formula & symmetry & system & method & remark & top zone-centre optical mode [1/cm] & experiment \\
\hline
GaSe (gallium selenide) & - & sheet & DFT-LDA & without LO-TO splitting & 312 & - \\
ordered ZnSe$_{0.25}$S$_{0.75}$ & P-43m, cubic & under 10 GPa & GGA-PBEsol & without LO-TO splitting & 365 & - \\
ordered Al$_{0.5}$In$_{1.5}$O$_3$ & Cm, monoclinic & - & MACE-MPA-0 (machine-learned potential) & without LO-TO splitting & 671 & - \\
YAlO$_3$ (yttrium orthoaluminate) & R32, rhombohedral & - & MACE-MPA-0 (machine-learned potential) & without LO-TO splitting & 676 & - \\
ordered Ga$_{0.5}$Al$_{1.5}$Se$_3$ & R-3, rhombohedral & - & SevenNet-l3i5 (machine-learned potential) & without LO-TO splitting & 326 & - \\
Mg3ZnO4 & Pm-3m & -1% biaxial strain in the (001) plane & DFT-LDA & doubtful; without LO-TO splitting & 547 & - \\
B2 InLa & - & - & r²SCAN & without LO-TO splitting & 99 & - \\
ordered Ta$_{0.5}$Nb$_{0.5}$N & P3m1, trigonal & - & MACE-MPA-0 (machine-learned potential) & without LO-TO splitting & 481 & - \\
YNbO$_4$ (yttrium niobate) & P-4m2, tetragonal & - & GGA-PBE & without LO-TO splitting & 627 & YNbO4 (M fergusonite (monoclinic), C2/c): highest zone-centre phonon 832 cm⁻¹ (Raman-active modes only, Raman spectroscopy) \\
marcasite-type RuP2 & Pnnm & +3% uniaxial strain along [100] & DFT-LDA & without LO-TO splitting & 505 & - \\
ordered Hf$_{0.5}$Ti$_{0.5}$B & Pmc2$_1$, orthorhombic & - & PET-MAD-S 1.6 (machine-learned potential) & without LO-TO splitting & 693 & - \\
Cu1 K1 N2 Ti1 & P-4m2 & (001)-plane biaxial strain: +1%, cell clamped out of plane & PET-OMAD-S (machine-learned potential) & without LO-TO splitting & 531 & - \\
ordered SnSe$_{0.5}$S$_{1.5}$ & - & sheet, ε$_{biax}$ = +0.75% in plane & GGA-PBE & without LO-TO splitting & 323 & - \\
indium copper oxide InCu$_7$O$_4$ & C2/m, monoclinic & +1.5% (001) biaxial strain & GGA-PBEsol & without LO-TO splitting & 649 & - \\
ordered InP$_{0.25}$As$_{0.75}$ & Pmm2, orthorhombic & +2.4% (001) biaxial strain & GFN1-xTB (tight binding) & without LO-TO splitting & 322 & - \\
YGaInN3 & P3m1 & - & r2SCAN+rVV10 & without LO-TO splitting & 612 & - \\